Within DFT (LDA), rhombohedral Ca6 Ge1 N6 Si1 in R3 (remark: doubtful: it includes the strain energy of another functional's geometry) is found to have an energy of mixing from Ca3GeN3 and Ca3SiN3 in the R-3 structure of -6.092 meV/atom.